Within r2SCAN+U, Na2V3O5(PO4)2 in Pccn is found to have a mean Bader charge (Na) of 0.91 e, a mean Bader charge (V) of 2.29 e, a mean Bader charge (P) of 3.89 e and a mean Bader charge (O) of -1.27 e.

Mn(AsF6)2 in I-42d was studied in hybrid DFT (HSE06), where its calculated least direct gap equals 5.94 eV.

MgRh2RuO6 in R3 was studied in DFT (r2SCAN), where its net magnetic moment equals 0.20 μB per atom.

Within DFT (r2SCAN), Y2AgIn3 in Fmmm is found to have an electrons per atom (filled shells, Y 4d) of 2.1, a band centre from the Fermi level (filled shells, Y 4d) of -1.98 eV, an electrons per atom (filled shells, Ag 4d) of 9.7, a band centre from the Fermi level (filled shells, Ag 4d) of -5.14 eV, an electrons per atom (filled shells, In 5s) of 1.1 and a band centre from the Fermi level (filled shells, In 5s) of -6.16 eV.